Computed values

Si vacancy near the SiO₂/Si₀.₇₅Ge₀.₂₅(110) interface (Si₀.₇₅Ge₀.₂₅ strained to Si), 6.5 Å from interface 2 on the Si₀.₇₅Ge₀.₂₅ side, at a site with 2 Ge and 2 Si nearest neighbours by TASK (remark: one site in one model; one charge is only metastable; a nearby site is lower; a lower state of another sort isn't counted; the defect moves or rebonds away from this site; the same calculation in HSE06 missed its lab check) => ε(-2/-3) − E_VBM, Si₀.₇₅Ge₀.₂₅ 1.11 eV
a-In-Ga-O (cation ratio In:Ga = 3:1), O atom (bonded to 4 In at 2.12 to 2.52 Å), quenched sample no. 8, free of defects by HSE06 on r2SCAN geometries (remark: such values missed their lab check; a learned potential made the glass) => nuclear quadrupole coupling constant C_Q of ¹⁷O 2.25 MHz
[V(H₂O)₆]³⁺(aq) + NH₂OH(aq) ⇌ [V(NH₂OH)(H₂O)₅]³⁺(aq) + H₂O, ligand, in any protonation state: hydroxylamine by r2SCAN-D4/SMD//B3LYP-D4 with no outer waters (remark: the same calculation in ωB97M-V/SMD missed its lab check; the method's mean absolute error on like measurements is 10.1 log units) => log K for binding at 25 °C 10.4
bare Ta(110), Si atom (in F3Si; bonded to 3 F, and to Ta of the surface) of reacted SiF4 (split into F3Si (on Ta) and F (on Ta)), coverage 0.81 per nm² by r2SCAN ΔSCF on r2SCAN+rVV10 geometries (remark: not checked against measurements; other products may be lower) => E_B(Si 2p3/2) + Φ(adsorbate-free surface) − E_B(Si 2p3/2 of Si bonded to 4 F in gas-phase SiF₄) -5.25 eV, silicon 2p3/2 chemical shift (initial-state part, relative to silicon bonded to 4 F in SiF₄ vapour, after adding the work function of the surface without adsorbates) -0.93 eV, final-state (FS) term of the Si 2p3/2 CLS (ref. Si bound to 4 F in SiF₄ gas, adsorbate-free surface WF added) -4.32 eV
gaseous RhI, name: rhodium monoiodide by G0W0@ωB97X-D3(BJ)//ωB97X-D3(BJ) (remark: not checked against measurements) => BE of occupied level 7 (levels counted from the highest, degeneracies grouped) 10.9 eV, BE of occupied level 8 (levels counted from the highest, degeneracies grouped) 11.1 eV, BE of occupied level 9 (levels counted from the highest, degeneracies grouped) 11.7 eV, BE of occupied level 10 (levels counted from the highest, degeneracies grouped) 11.8 eV, BE of occupied level 11 (levels counted from the highest, degeneracies grouped) 19.8 eV
bare Ru(0001) surface, band of the symmetric C-H stretch of CH2 bonded to C and three Ru (one mode per cell) at the reacting site before the step ZnEt* → Zn* + Et* (earlier: ZnEt2 dissociates at its bond to Et), cell area 1.0 nm² by r2SCAN+rVV10 (remark: not checked against measurements) => IR intensity per cell with the field normal to the surface 2.1 km/mol
pristine α-quartz SiO₂(0001) reconstructed to close the surface with siloxane bridges, reaction AlMe3 → AlMe2* + Me* (dissociative adsorption), 1.44 nm² supercell by r2SCAN+rVV10 (remark: not checked against measurements; another bond may react more easily; may be largely strain) => energy of reaction from isolated reactants to product 1.50 eV
amorphous Ga-Zn oxide (Ga:Zn = 1:5), O atom (neighbours Zn at 1.88 Å (which has 3 O), Ga at 1.94 Å (4 O), Zn at 2.13 Å (5 O), Zn at 2.15 Å (4 O); 2.12 Å from the defect) at an O vacancy (charge +2; the missing O was bonded to 4 Zn; nearest metals Zn at 1.9 Å, Zn at 2.0 Å, Zn at 2.3 Å, Zn at 2.4 Å and Ga at 2.9 Å), 1 eV broadening, energy scale calibrated to ZnO's measured peak by r2SCAN with a full core hole (remark: such values missed their lab check; a learned potential made the glass) => oxygen K-edge XAS onset (0.25 Mb cross-section threshold) 532.13 eV, normalized first moment of the O K-edge XAS spectrum over 528–548 eV 538.44 eV, O K-edge XANES peak energy (peak 1 of 2) 535.7 eV, hν at the 2nd of 2 O K-edge absorption maxima 542.2 eV
interstitial carbon near the 4H-SiC(11̄00)/SiO₂ interface, interface 2, 0.6 Å into a-SiO₂, bonds to 1 C + 1 O (q = +2) and to 1 C + 2 Si (q = -2) by r2SCAN (remark: one site in one model; not converged with the cell's size; the same calculation in HSE06 missed its lab check) => effective Hubbard correlation energy U of the defect at charge -1 0.35 eV
O-vacancy–2H complex near the interface of an amorphous SiO₂ overlayer on monolayer MoS₂, 1.8 Å deep in a-SiO₂, measured from interface 1 by HSE06+D3(BJ) (remark: one site in one model; not checked against measurements) => passivation reaction energy (exothermic negative), exchanging atoms with H₂ gas molecules, Fermi level at mid-gap of monolayer MoS₂ -1.77 eV
substitutional In on an Hf site near the amorphous HfO₂/amorphous In₂O₃ interface, z = 2.2 Å into a-HfO₂ (z = 0 at interface 1), bonding neighbors: 6 O by TASK (remark: one site in one model; a metastable level in HSE06; involves a charge at which the stack's own anions bond to each other; the same calculation in HSE06 missed its lab check) => (+1/0) charge transition level above the VBM of amorphous In₂O₃ 0.70 eV
Ge-doped AlAs (F-43m, 6.8×10²⁰ cm⁻³, 3.12% of As sites substituted), periodic dopants in the neutral charge state, lattice vectors of the r2SCAN-relaxed undoped host, spin-orbit effects omitted by HSE06 on r2SCAN geometries (remark: this method missed its lab check) => computed change in E_g on adding as many holes to the undoped host in jellium 0.004 eV, optical mass of the pristine host at the same hole density with compensating jellium 0.529 m_e, unscreened plasma energy of the pristine host with as many holes and a uniform compensating background charge 1.33 eV
the aqueous cleavage of the Si-Br bond of Si(SiH3)3-Br (a cluster model of silicon after a halogen's etch) by OH⁻, 2 further explicit waters, etchant at 1 mol/L, direct path with no adduct by r2SCAN-D4/SMD//B3LYP-D4 (remark: this method missed its lab check) => Gibbs free energy of the reactant complex relative to the separated reactants at 25 °C 30.8 kJ/mol, Gibbs free energy change from the separated reactants to the product complex at 25 °C -94.2 kJ/mol
copper (Cu) [Fm3̄m], decohesion at a (100) layer of lanthanum atoms substituting for copper, La coverage 3.92 atoms nm⁻² or 1 per 4 primitive 1×1 cells of the plane, no net cell charge, cut through a 1.79 Å interlayer gap, La embedded in the bulk before separation by r2SCAN => net Bader charge of lanthanum 1.06 e, closest La-Cu contact 2.527 Å, out-of-plane expansion at the sheet 0.71 Å
clean (2 × 1) Si(001) surface, band of the twist of BH2 bonded to Si and Sn (mixed with the bend of SiH bonded to B, two Si and Sn; one mode per cell) at the reacting site after the step BH3(g) → BH2* + H* (at the two atoms of one dimer (bare Si and bare Sn)), cell area 2.4 nm² by rev-vdW-DF2 (remark: not checked against measurements; the product may have lower forms) => IR intensity per cell with the field normal to the surface 0.0 km/mol
dissociation of adsorbed Al(CH₂CHCH₂)Cl₂ into adsorbed AlCl₂ and CH₂CHCH₂ on the Al-terminated NiAl(100) surface by harmonic transition-state theory on r2SCAN+rVV10//rev-vdW-DF2 (remark: the same calculation in rev-vdW-DF2 missed its lab check on barriers) => log10(k_f/s⁻¹) at 200 °C 10.1, log10(k_f/s⁻¹) at 300 °C 10.6, log10(k_f/s⁻¹) at 400 °C 10.9, log10 of the reverse rate constant in s⁻¹ at 300 °C, per site at unit coverages 8.3, log10 of the reactive sticking coefficient at 300 °C 0.0